Ti-doped Σ3 (111)[1-10] symmetric tilt grain boundary in bcc Mo, on a Mo site at a distance of 2.9 Å from the grain boundary plane, 1 solute atom per 0.69 nm² of boundary | DFT-r2SCAN (remark: this method missed its lab check) | E_seg relative to a substitutional site in bulk Mo (negative if bound) 0.21 eV